Computed values

compound & symmetry & method & result & measured \\
\hline
Hf2Ti3GeO12 & Cmm2 & Boltzmann equation in r2SCAN & proportion of κL due to wave-like phonon tunnelling at 300 K (Boltzmann equation, r2SCAN) 26.00 %; lattice thermal conductivity anisotropy ratio κ_max/κ_min at 300 K (BTE, r2SCAN) 1.24; smallest principal value of the lattice thermal conductivity tensor at 300 K from the Boltzmann transport equation with r²SCAN 3.07 W/mK; mean relative phonon linewidth at 300 K (r2SCAN) 5.2 %; r²SCAN-calculated mean κph at 300 K 3.34 W/mK & - \\
CsAgIn2Te4 & P3121 & Boltzmann equation in r2SCAN+rVV10 & proportion of κL due to wave-like phonon tunnelling at 300 K (Boltzmann equation, r2SCAN) 19.39 %; lattice thermal conductivity anisotropy ratio κ_max/κ_min at 300 K (BTE, r2SCAN) 1.10; smallest principal value of the lattice thermal conductivity tensor at 300 K from the Boltzmann transport equation with r²SCAN 0.57 W/mK; average relative linewidth ⟨Γ/ω⟩ at 300 K from the r2SCAN phonon Boltzmann equation 3.80 %; mean phonon thermal conductivity κph at 300 K calculated using r2SCAN with van der Waals corrections 0.61 W/mK & - \\
monoclinic SrCs₃SiS₄I & C2/c & Boltzmann equation in r2SCAN & proportion of κL due to wave-like phonon tunnelling at 300 K (Boltzmann equation, r2SCAN) 70.51 %; lattice thermal conductivity anisotropy ratio κ_max/κ_min at 300 K (BTE, r2SCAN) 1.48; smallest principal value of the lattice thermal conductivity tensor at 300 K from the Boltzmann transport equation with r²SCAN 0.16 W/mK; average relative linewidth ⟨Γ/ω⟩ at 300 K from the r2SCAN phonon Boltzmann equation 7.90 %; r²SCAN-calculated mean κph at 300 K 0.20 W/mK & - \\
orthorhombic Sn₂Cs₄Br₃Cl₉ & Amm2 & Boltzmann equation in r2SCAN & proportion of κL due to wave-like phonon tunnelling at 300 K (Boltzmann equation, r2SCAN) 28.02 %; lattice thermal conductivity anisotropy ratio κ_max/κ_min at 300 K (BTE, r2SCAN) 1.11; average relative linewidth ⟨Γ/ω⟩ at 300 K from the r2SCAN phonon Boltzmann equation 7.10 %; r²SCAN-calculated mean κph at 300 K 0.37 W/mK & - \\
Mg5Te4S & I-4m2 & Boltzmann equation in r2SCAN+rVV10 & proportion of κL due to wave-like phonon tunnelling at 300 K (Boltzmann equation, r2SCAN) 1.29 %; lattice thermal conductivity anisotropy ratio κ_max/κ_min at 300 K (BTE, r2SCAN) 1.54; smallest principal value of the lattice thermal conductivity tensor at 300 K from the Boltzmann transport equation with r²SCAN 5.59 W/mK; average relative linewidth ⟨Γ/ω⟩ at 300 K from the r2SCAN phonon Boltzmann equation 0.91 %; mean phonon thermal conductivity κph at 300 K calculated using r2SCAN with van der Waals corrections 7.6 W/mK & - \\
monoclinic Zn₂HgSb₃ & P2₁/c & Boltzmann equation in r2SCAN & proportion of κL due to wave-like phonon tunnelling at 300 K (Boltzmann equation, r2SCAN) 26.28 %; lattice thermal conductivity anisotropy ratio κ_max/κ_min at 300 K (BTE, r2SCAN) 1.22; smallest principal value of the lattice thermal conductivity tensor at 300 K from the Boltzmann transport equation with r²SCAN 0.47 W/mK; average relative linewidth ⟨Γ/ω⟩ at 300 K from the r2SCAN phonon Boltzmann equation 5.21 %; mean κ_lat at T = 300 K obtained by solving the phonon Boltzmann equation with r2SCAN force constants 0.53 W/mK & - \\
As2SeS2 & P21/c & Boltzmann equation in r2SCAN+rVV10 & proportion of κL due to wave-like phonon tunnelling at 300 K (Boltzmann equation, r2SCAN) 7.54 %; lattice thermal conductivity anisotropy ratio κ_max/κ_min at 300 K (BTE, r2SCAN) 3.23; smallest principal value of the lattice thermal conductivity tensor at 300 K from the Boltzmann transport equation with r²SCAN 0.72 W/mK; average relative linewidth ⟨Γ/ω⟩ at 300 K from the r2SCAN phonon Boltzmann equation 1.71 %; mean κ_lat at T = 300 K obtained by solving the phonon Boltzmann equation with r2SCAN force constants 1.45 W/mK & - \\
Li3Be3As2P & P4/nmm & Boltzmann equation in r2SCAN & proportion of κL due to wave-like phonon tunnelling at 300 K (Boltzmann equation, r2SCAN) 5.41 %; r2SCAN anisotropy ratio (max/min) of the lattice thermal conductivity κL at 300 K 3.2; lattice thermal conductivity along the least conductive direction at 300 K (r2SCAN) 2.65 W/mK; mean relative phonon linewidth at 300 K (r2SCAN) 2.7 %; mean κ_lat at T = 300 K obtained by solving the phonon Boltzmann equation with r2SCAN force constants 6.59 W/mK & - \\
trigonal Ge₂Te₃ & P3̄1m & Boltzmann equation in r2SCAN+rVV10 & proportion of κL due to wave-like phonon tunnelling at 300 K (Boltzmann equation, r2SCAN) 6.00 %; average relative linewidth ⟨Γ/ω⟩ at 300 K from the r2SCAN phonon Boltzmann equation 2.70 % & - \\
X1-Lu₂SiO₅ & - & Boltzmann equation in r2SCAN & proportion of κL due to wave-like phonon tunnelling at 300 K (Boltzmann equation, r2SCAN) 10.42 %; lattice thermal conductivity anisotropy ratio κ_max/κ_min at 300 K (BTE, r2SCAN) 1.73; lattice thermal conductivity along the least conductive direction at 300 K (r2SCAN) 2.70 W/mK; average relative linewidth ⟨Γ/ω⟩ at 300 K from the r2SCAN phonon Boltzmann equation 1.97 %; mean κ_lat at T = 300 K obtained by solving the phonon Boltzmann equation with r2SCAN force constants 3.78 W/mK & Lu2SiO5 (monoclinic, C2/c): thermal conductivity 4.9 W/(m K) (single crystal, 303 K, undoped) \\
tetragonal AlAsO₄ & I4̄ & Boltzmann equation in r2SCAN & proportion of κL due to wave-like phonon tunnelling at 300 K (Boltzmann equation, r2SCAN) 2.96 %; lattice thermal conductivity anisotropy ratio κ_max/κ_min at 300 K (BTE, r2SCAN) 1.48; smallest principal value of the lattice thermal conductivity tensor at 300 K from the Boltzmann transport equation with r²SCAN 5.76 W/mK; average relative linewidth ⟨Γ/ω⟩ at 300 K from the r2SCAN phonon Boltzmann equation 2.53 %; r²SCAN-calculated mean κph at 300 K 7.6 W/mK & - \\
SrMgO2 & Pnma & Boltzmann equation in r2SCAN & proportion of κL due to wave-like phonon tunnelling at 300 K (Boltzmann equation, r2SCAN) 5.79 %; lattice thermal conductivity anisotropy ratio κ_max/κ_min at 300 K (BTE, r2SCAN) 2.00; smallest principal value of the lattice thermal conductivity tensor at 300 K from the Boltzmann transport equation with r²SCAN 4.66 W/mK; average relative linewidth ⟨Γ/ω⟩ at 300 K from the r2SCAN phonon Boltzmann equation 1.84 %; mean κ_lat at T = 300 K obtained by solving the phonon Boltzmann equation with r2SCAN force constants 6.93 W/mK; direction-averaged κL (r2SCAN, 300 K, 20 nm grains) 3.7 W/mK & - \\